TiN (100), bare, bis(ethylcyclopentadienyl)ruthenium adsorbed on a full inhibitor layer of p-toluidine (bound by toluidine → C7H8N* + ½ H2; 5.6 per nm²), less one molecule per cell,, 1.78 nm² cell; transition-state theory on r²SCAN+rVV10 (remark: not checked against measurements; with estimated vibrations); Arrhenius activation energy for molecular desorption (250 °C): 0.62 eV; log10 of the prefactor of molecular desorption in s⁻¹ at 250 °C: 18.2; log10[k_des,mol (s⁻¹)] at 150 °C: 10.8; log10[k_des,mol (s⁻¹)] at 250 °C: 12.2